loss of one O atom from adsorbed HCHO to the surface, forming CH2* and O*, on Si-terminated TaSi2(10-12) by harmonic transition-state theory on optB88-vdW//rev-vdW-DF2 (remark: the same calculation in rev-vdW-DF2 missed its lab check on barriers; the surface itself rearranges) -> log10 of the forward rate constant in s⁻¹ (200 °C) 5.4, log10 of the forward rate constant in s⁻¹ (300 °C) 6.8, log10 of the forward rate constant in s⁻¹ (400 °C) 7.8, log10 of the backward rate constant in s⁻¹ (300 °C, per site at unit coverages) -6.1, log10 of the reaction probability per collision from the gas (300 °C) 0.0
the reaction SiCl3OH* → SiCl3* + OH* on Si-terminated tetragonal MoSi2(112) by harmonic transition-state theory on r2SCAN+rVV10//rev-vdW-DF2 (remark: the same calculation in rev-vdW-DF2 missed its lab check on barriers) -> log10 of the forward rate constant in s⁻¹ (200 °C) 1.9, log10 of the forward rate constant in s⁻¹ (300 °C) 3.6, log10 of the forward rate constant in s⁻¹ (400 °C) 4.8, log10 of the backward rate constant in s⁻¹ (300 °C, per site at unit coverages) -5.7, log10 of the reaction probability per collision from the gas (300 °C) -8.5